Computed values

Formula & Method & Highest Cr on-site moment magnitude within atom-centered spheres [μB] \\
\hline
monazite lanthanum chromate(V) & DFT-HSE06 & 0.77 \\